First-principles data

## SrMgPd5P2 [P4/mmm], neutral Mg-on-P antisite, 36-atom cell, from the pure elements
HSE06 results
remark: doubtful: it includes the strain energy of another functional's geometry
ΔEf: 1.45 eV

## La4Sc, slab cut parallel to the (110) plane, about 8 Å thick ({100} on the underlying cubic axes), with Y for the outermost La
vdW-DF3-opt2 results
near-Fermi-level density of states (DOS, window half-width ≈ 0.2 eV): 2.361 states/eV per atom

## ordered Sn1.5Ge2.5C [Imm2]
PBEsol results
remark: without LO-TO splitting
top zone-centre optical mode: 480 cm⁻¹

## MoRhCo2 [P3m1], (11-20) surface, 6.6 Å film
LDA results
near-Fermi-level density of states (DOS, window half-width ≈ 0.2 eV): 1.413 states/eV per atom
spin polarisation of the electronic states near the Fermi level: -34.78 %
maximum local spin moment: 1.877 μ_B

## Sc4InC2S(11-20) slab [P-6m2], 6.7 Å film
vdW-DF3-opt1 results
near-Fermi-level density of states (DOS, window half-width ≈ 0.2 eV): 0.319 states/eV per atom

## Mg2Zn2Al(100) slab [P4/mbm], 6.6 Å film
LDA results
remark: doubtful
near-Fermi-level density of states (DOS, window half-width ≈ 0.2 eV): 0.464 states/eV per atom

## BaSr5S3I6 [Cm]
HSE06+D3 results
mean bond length at the Sr site for 6-fold coordination: 3.165 Å
mean bond length at the Ba site for 6-fold coordination: 3.289 Å

## ordered Hf0.6Zr0.4Se2 [C2/m], free-standing 2D crystal, 2 layers
r2SCAN+D3(BJ)-ATM results
E_vac − E_CBM: 5.11 eV

## YPt2Cu [I4/mmm]
HSE03 results
calculated bandgap: 0.00 eV

## CsMnVCl6 [P312], (11-20) surface, 9.5 Å film
PBEsol results
surface energy per unit area: 0.18 J/m2

## Rb2KCoH6 [Fm-3m], neutral H self-interstitial, 40-atom cell, from the pure elements
PBEsol results
ΔEf: 1.07 eV

## CoAgAl3 [P3m1], Fe at the Al position (9-fold site), 1 in 27
PBEsol results
lattice parameter a: 4.132 Å
length of lattice vector c: 5.098 Å
mean dopant-site bond length (CN = 9): 2.583 Å
volume change per atom: -0.278 %

## CsCl-type YIn, neutral interstitial C atom, 32-atom cell
r2SCAN results
maximum displacement of a host atom from its unrelaxed position: 0.347 Å

## YbH2O2Cl [P21/m], (010) surface, 5.3 Å film
HSE06 results
remark: doubtful; 4f levels left out
E_vac − E_CBM: 2.48 eV

## Tl2RuCl2Br4 [C2/m], (110) surface, 22.6 Å film
HSE06 results
maximum local spin moment: 1.521 μ_B

## BeZnGe2As4(100) slab [I-42m], 8.3 Å film
PBEsol results
E_vac − EF: 4.57 eV

## La2AgP2O(110) slab [C2/m], 4.0 Å film
HSE06 results
E_vac − E_CBM: 1.93 eV

## Pt4Ni3Cu9 [Amm2], neutral Pt vacancy (next to 10 Cu and 2 Ni), 32-atom cell
r2SCAN results
remark: doubtful: two programs disagree under PBEsol
total magnetization of the cell: 5.74 μ_B

## ordered RhAsTe0.25Se0.75 [R3]
r2SCAN results
B0: 138 GPa

## ordered Mo3Sb0.5As0.5 [Pm-3]
SevenNet-0 (machine-learned potential) results
Hill-averaged shear modulus GH: 65.50 GPa
Young's modulus (Voigt–Reuss–Hill average): 178.2 GPa
frequency of the highest optical mode at Γ in the computed cell: 227.8 cm⁻¹
ΔH_mix relative to Mo3As (Pm-3n) and Mo3Sb (Pm-3n): -0.236 meV atom⁻¹
ν (Hill average): 0.360
isotropic aggregate VP: 5.461 km s⁻¹

## TaMn4Al3 [P4/mmm], (110) surface, 10.6 Å film
HSE06 results
near-Fermi-level density of states (DOS, window half-width ≈ 0.2 eV): 0.376 states/eV per atom
spin polarisation of the electronic states near the Fermi level: -26.08 %
maximum local spin moment: 4.047 μ_B

## Ag5Se4 [I4/m]
BEEF-vdW results
near-Fermi-level density of states (DOS, window half-width ≈ 0.2 eV): 0.493 states/eV per atom

## Sr2H3NO6 [P-62m]
PBEsol+D3(BJ) results
calculated widest band gap in the vicinity of the Fermi level: 2.963 eV
calculated electronic gap between occupied and empty levels: 2.963 eV

## Mo3Co3Al2(10-10) slab [R32], 4.0 Å film
HSE12s results
remark: doubtful: it includes the strain energy of another functional's geometry
surface energy per unit area: 2.36 J/m2